Formula	Space group	Case	Functional	Substitution energy E_sub [eV]
ZnIr2Y3Mg3	P31m	lanthanum replacing yttrium (La_Y), substitution level 1/9	PBEsol	0.1